Ruddlesden-Popper Sr5Ti4O13 with 1 La for Sr and 1 Al for Ti in 2 formula units, lowest arrangement found, stress-free, space group C2, the ideal Ruddlesden-Popper cell's axes a ≤ b by r²SCAN+rVV10 (remark: not checked against measurements; functionals disagree on whether it's polar; the cell is polar, so this may be a frozen ferroelectric's response; includes local shifts around the defects) => polarization estimated from nominal ionic charges 1.2 μC cm⁻²
β-Ga2O3 (C2/m), N on O's site next to Ti on Ga's site, charge 0, at a 3-fold site of O and a 6-fold site of Ga, Cs symmetry, local vibrational mode: the only one, mainly a stretch of Ti-N by PBEsol at r²SCAN's lattice (remark: its lab check passed, but had no case like this) => wave number within the harmonic approximation 896 cm⁻¹
HfO<sub>2</sub>/SiO<sub>2</sub>/Si<sub>0.75</sub>Ge<sub>0.25</sub>(001) (channel strained to Si), added F atom (bonded to 2 Si at 1.78 to 1.81 Å with an angle of 157°; at the Si0.75Ge0.25/SiO2 interface at the channel's upper face) at an O vacancy with added F (charge +1; at the Si0.75Ge0.25/SiO2 interface at the channel's upper face) in a stack by hybrid DFT (HSE06) (remark: one small model of the interface; the alloy is an ordered stand-in) => q<sub>IAO</sub>(F) in the ground state -0.47 e
cubic Y2O3 (Ia-3), N on O's site next to Si on Y's site, charge +3, spin 1/2, on the Y site with 6 O at a mean 2.28 Å, about C1 symmetry, nucleus: Y with 6 O at 2.17 to 2.66 Å, 3.48 Å from the atom with the most spin by DD-PBE0 on HSE06 geometries => atomic spin population (Voronoi partitioning) 0.004 electrons
Ru(0001) with hcp-site O at one-quarter-monolayer coverage in a (2×2) arrangement, band of the antisymmetric deformation of CH3 bonded to N (the lower in wavenumber of 2 such; one mode per cell) at the reacting site after the step Ti(NMe2)4 → Ti(NMe2)3* + NMe2*, 1.0 nm² cell by r²SCAN+rVV10 (remark: not checked against measurements; the product may have lower forms) => infrared intensity I<sub>⊥</sub> (per cell, field perpendicular to the surface plane) 0.0 km/mol
amorphous Hf0.5Zr0.5O2 on amorphous SiO2, Zr atom (bonded to 1 H at 1.94 Å and 6 O at 2.13 to 2.67 Å; bonded to the added H; 5.5 Å into the amorphous Hf0.5Zr0.5O2 from the interface) at interstitial H (charge -2; spin moment 1 μB; 4.5 Å into the amorphous Hf0.5Zr0.5O2 from the interface) in a stack by PBEsol ΔSCF on HSE06 geometries (remark: atoms' shifts narrowly missed their lab check; one small model of the interface; includes a wider rearrangement of the stack) => initial-state part of the defect-induced Zr 3d BE shift (same atom, with vs. without the defect) -0.68 eV, final-state contribution to the Zr 3d core-level shift relative to the same atom without the defect -0.65 eV
magnesium oxide, N incorporated on the O sublattice adjacent to N incorporated on the O sublattice, charge +4, C2v symmetry, local vibrational mode: the only one, mainly a stretch of N-N by HSE06 at r²SCAN's lattice (remark: its lab check passed, but had no case like this) => wave number within the harmonic approximation 2303 cm⁻¹
a-HfO<sub>2</sub> with OH coverage of 6.7 nm⁻², N atom (bonded to 2 H and C, and to Hf of the surface) of intact adsorbed MeNH2, coverage 0.84 per nm² by HSE06 ΔSCF on r²SCAN+rVV10 geometries (remark: not checked against measurements; one small patch, and a learned potential made the glass) => core-level N 1s binding-energy shift (relative to N bonded to 2 H and C in gaseous MeNH2) -0.14 eV